| crystal | symmetry | method | onset of direct absorption at 1 per μm [eV] | calculated onset above band gap [eV] | onset of direct absorption at 10 per μm [eV] | direct absorption at 589 nm [per μm] | efficiency of an ideal solar cell 0.5 μm thick by direct absorption [%] |
|---|---|---|---|---|---|---|---|
| NbLi3O4 | Pmn21 | r2SCAN shifted to the HSE06 gap | 7.12 | 0.17 | 7.15 | 0.00 | 0.0 |
| ZrAgCl5 | C2/c | r2SCAN+rVV10 shifted to the HSE06 gap | 3.94 | 0.23 | 4.15 | 0.00 | 0.1 |